Computed values

Compound & Space group & System & Theory & Remark & Result \\
\hline
titanium (Ti) & No. 194 & I2 stacking fault on (0001), under 3% compressive strain along the plane's normal, counting the work against that constant stress & RPBE on r2SCAN geometries & not checked against measurements & planar fault energy 341 mJ/m² \\
silicon carbide (SiC) & No. 186 & double Shockley stacking fault (6,2) on (0001), 4H polytype, Zhdanov numbers counted towards the Si face, under 3% tensile strain along the plane's normal, counting the work against that constant stress & HSE06 on r2SCAN geometries & not checked against measurements & planar fault energy 28.6 mJ/m² \\
osmium (Os) & No. 194 & coherent twin boundary on (10-12) & RPBE on r2SCAN geometries & not checked against measurements & planar fault energy 1199 mJ/m² \\
C & Fd-3m & intrinsic stacking fault on (111), under 2% compressive biaxial strain in the plane & PBEsol on r2SCAN geometries & not checked against measurements & planar fault energy 134 mJ/m² \\
indium phosphide (InP) & No. 216 & intrinsic stacking fault on (111), with 10×10²⁰ free holes per cm³ & PBEsol on r2SCAN geometries & not checked against measurements & planar fault energy 19.5 mJ/m² \\
aluminum phosphide (AlP) & No. 216 & twin lamella three spacings thick on (111), both faces together & PBEsol on r2SCAN geometries & not checked against measurements & planar fault energy 6.4 mJ/m² \\
zinc sulfide (ZnS) & No. 186 & inversion domain boundary of the type IDB* on (10-10), after sliding sideways from the ideal structure & HSE06 on r2SCAN geometries & not checked against measurements & planar fault energy 146 mJ/m² \\
silver (Ag) & No. 225 & intrinsic stacking fault on (111), under 3% compressive strain along the plane's normal, counting the work against that constant stress & r²SCAN & not checked against measurements & planar fault energy 29.3 mJ/m² \\
cadmium telluride (CdTe) & No. 216 & antiphase boundary on (110), after sliding sideways from the ideal structure, with 10×10²⁰ free holes per cm³ & r²SCAN & not checked against measurements & planar fault energy 740 mJ/m² \\
Pt$_3$Ti & No. 221 & antiphase boundary on (001), with a shift of 1/2[110] & LDA on r2SCAN geometries & the same calculation in r2SCAN missed its lab check & planar fault energy -14.7 mJ/m² \\
boron nitride (BN) & No. 216 & intrinsic stacking fault on (111) & LDA on r2SCAN geometries & - & planar fault energy 191 mJ/m² \\
I₂ fault on (0001) in hcp Ru$_{0.75}$Re$_{0.25}$ solid solution with random site occupancy & - & without segregation & r²SCAN & this method missed its lab check & specific fault energy 642 mJ/m² \\
germanium (Ge) & No. 227 & intrinsic stacking fault on (111) & r2SCAN with an RPA correction & - & planar fault energy 70.6 mJ/m² \\
boron arsenide (BAs) & No. 216 & antiphase boundary on (110), after sliding sideways from the ideal structure, under 3% compressive strain along the plane's normal, counting the work against that constant stress & HSE06 on r2SCAN geometries & not checked against measurements & planar fault energy 331 mJ/m² \\
indium arsenide (InAs) & No. 216 & coherent twin boundary on (111), a rotation twin, with 2×10²⁰ free electrons per cm³ & r²SCAN & not checked against measurements & planar fault energy 15.6 mJ/m² \\
zinc selenide (ZnSe) & No. 216 & antiphase boundary on (110), after sliding sideways from the ideal structure, under 3% tensile strain along the plane's normal, counting the work against that constant stress & PBEsol on r2SCAN geometries & not checked against measurements & planar fault energy 1707 mJ/m² \\
hafnium (Hf) & No. 194 & extrinsic stacking fault on (0001) & LDA on r2SCAN geometries & not checked against measurements & planar fault energy 455 mJ/m² \\
the intrinsic stacking fault on (111) in a random fcc Au0.75Pt0.25 alloy & - & without segregation & PBEsol on r2SCAN geometries & the same calculation in r2SCAN missed its lab check & specific fault energy 89.3 mJ/m² \\
aluminum arsenide (AlAs) & No. 216 & intrinsic stacking fault on (111), with 10×10²⁰ free electrons per cm³ & PBEsol on r2SCAN geometries & not checked against measurements & planar fault energy 44.2 mJ/m² \\
aluminum nitride (AlN) & No. 186 & I1 stacking fault on (0001), with 2×10²⁰ free holes per cm³ & LDA on r2SCAN geometries & not checked against measurements & planar fault energy 99.3 mJ/m² \\
rhenium (Re) & No. 194 & I1 stacking fault on (0001), under 2% compressive biaxial strain in the plane & LDA on r2SCAN geometries & not checked against measurements & planar fault energy 75.7 mJ/m² \\
gallium antimonide (GaSb) & No. 216 & coherent twin boundary on (111), a rotation twin, under 2% compressive biaxial strain in the plane & LDA on r2SCAN geometries & not checked against measurements & planar fault energy 15.1 mJ/m² \\
random fcc Al$_{0.917}$Si$_{0.083}$ alloy with an intrinsic stacking fault on (111) & - & without segregation & r²SCAN & this method missed its lab check & specific fault energy 128 mJ/m² \\
vanadium (V) & No. 229 & coherent twin boundary on (112), after sliding sideways from the ideal structure, under 2% compressive biaxial strain in the plane & PBEsol on r2SCAN geometries & not checked against measurements & planar fault energy 272 mJ/m² \\
Ru & Fm-3m & extrinsic stacking fault on (111) & LDA on r2SCAN geometries & not checked against measurements & planar fault energy -418 mJ/m² \\
silicon (Si) & No. 194 & prismatic stacking fault on (11-20), with a shift of 1/2[1-101] & PBEsol on r2SCAN geometries & not checked against measurements & planar fault energy 533 mJ/m² \\
gallium phosphide (GaP) & No. 186 & inclusion of four cubically stacked layers on (0001), both faces together & LDA on r2SCAN geometries & not checked against measurements & planar fault energy -93.9 mJ/m² \\
(111) intrinsic stacking fault in a zinc-blende CdTe$_{0.833}$Se$_{0.167}$ random alloy & - & without segregation & PBEsol on r2SCAN geometries & the same calculation in r2SCAN missed its lab check & specific fault energy 10.1 mJ/m² \\
beryllium oxide (BeO) & No. 186 & inversion domain boundary of the type IDB* on (10-10), under 2% compressive biaxial strain in the plane & PBEsol on r2SCAN geometries & not checked against measurements & planar fault energy 293 mJ/m² \\
GaAs & P63mc & extrinsic stacking fault on (0001) & LDA on r2SCAN geometries & not checked against measurements & planar fault energy -82.7 mJ/m² \\
Cu3Pt & Pm-3m & superlattice intrinsic stacking fault on (111), with a shift of 1/3[-1-12] & LDA on r2SCAN geometries & the same calculation in r2SCAN missed its lab check & planar fault energy 34.0 mJ/m² \\
ZnO & P63mc & I1 stacking fault on (0001), with 10×10²⁰ free holes per cm³ & r²SCAN & not checked against measurements & planar fault energy 33.8 mJ/m² \\